DFT results

## SnEu3I8 [R-3m]
r2SCAN+rVV10 results
first-neighbor distance r(Sn–I): 3.20 Å
first-neighbor distance r(Eu–I): 3.23 Å

## P2S7 [P21/c]
r2SCAN+rVV10 results
VB1–VB2 splitting: 0.00 eV

## Pd4ScLa2Si3 [P-4m2]
r2SCAN meta-GGA results
B0: 115 GPa

## wolframite-type FeVO4 [P2/c]
r2SCAN+U results
3d orbital population per Fe atom (occupied states): 5.6
centre of gravity of the occupied Fe 3d states with respect to the top of the valence band: -5.83 eV
3d orbital population per V atom (occupied states): 2.8
centre of gravity of the occupied V 3d states with respect to the top of the valence band: -3.68 eV
2p orbital population per O atom (occupied states): 4.9
centre of gravity of the occupied O 2p states with respect to the top of the valence band: -2.85 eV

## Ta3CrSe8 [P-6m2]
r2SCAN+rVV10 results
first-neighbor distance r(Cr–Se): 2.50 Å
first-neighbor distance r(Ta–Se): 2.59 Å

## MoAgTlO5 [C2/c]
r2SCAN meta-GGA results
energy above the hull (EAH): 43 meV atom⁻¹
E_coh: 4.40 eV atom⁻¹
density: 6.38 g/cc
E_form (SOC): -1.288 eV atom⁻¹

## ZnNbF6 [P-1]
r2SCAN meta-GGA results
B0: 20 GPa

## Sn7TeBr12 [R-3], 119Sn Mössbauer spectrum
r2SCAN+rVV10 results
⟨δ⟩ relative to CaSnO3 or SnO2: 4.06 mm/s

## C54 TiGe2 [Fddd]
r2SCAN meta-GGA results
average Bader charge of Ti: 1.27 e
average Bader charge of Ge: -0.63 e

## CaAg2ZnIn [Imm2]
r2SCAN meta-GGA results
magnitude of the Zn quadrupole coupling constant: 10.5 MHz
highest Zn NQR frequency: 2.87 MHz
principal component of the electric field gradient at the indium site: 7.51 ×10²¹ V/m²
indium electric field gradient (EFG) asymmetry parameter: 0.65
magnitude of the In quadrupole coupling constant: 140 MHz
highest In NQR frequency: 22.5 MHz

## CoNi4MgO8 [P-1]
r2SCAN+U results
first-order pressure coefficient of the electronic gap: -13.5 meV/GPa
theoretical V(dE_g/dV): 2.07 eV
theoretical derivative of the smallest direct gap with respect to ln V: 4.11 eV
d ln M/d ln V: 0.31
modulus of hydrostatic compression: 154 GPa

## Ca5Pd2Sn [I4/mcm]
r2SCAN meta-GGA results
ρλ figure of merit along the worst transport axis: 33.8 ×10⁻¹⁶ Ω m²
transport spin polarization Pt: -4 %